Simulation summary

When a CsCl-type NiAl bicrystal with Mg-for-Al substitution at its Σ5 (310)[001] symmetric tilt boundary (boundary loaded with 3.86 solute atoms per nm²) is calculated with r2SCAN, the minimum Mg-Ni distance is 2.69 Å, the minimum Mg–Mg separation is 2.86 Å, the minimum Mg-Al distance is 2.97 Å and the expansion normal to the boundary relative to the clean boundary is 0.11 Å.